Crystal; Symmetry; Method; Total magnetic moment per atom [μB per atom]
TlMnP2O8; R-3; r2SCAN+U; 0.2
Pd2V3Ti3; Pmm2; r2SCAN meta-GGA; 0.0
AgMnLaGe2; I-4m2; r2SCAN meta-GGA; 0.8
Al3Rh4Mn; Pmmm; r2SCAN meta-GGA; 0.6
CaPu2F7; R-3m; r2SCAN+U; 1.1
Y2ScAl; Imm2; r2SCAN meta-GGA; 0.0
ZrMg4Sc; Pmmm; r2SCAN meta-GGA; 0.2
Ca2Co6P5; I4/mmm; r2SCAN meta-GGA; 0.0
U2Cs5F12; C2/m; r2SCAN+U; 0.3
Np2O2S; P-3m1; r2SCAN meta-GGA; 0.0
MnMgB4; Pbam; r2SCAN meta-GGA; 0.0
RhCoGe2; Pmc21; r2SCAN meta-GGA; 0.0
CdCoP4O12; C2/c; r2SCAN+U; 0.0
Mn2Ni6PbTe3O18; P63/m; r2SCAN+U; 0.0
NiAgSe2; R-3m; r2SCAN meta-GGA; 0.2
La8CoAl2; C2/m; r2SCAN meta-GGA; 0.0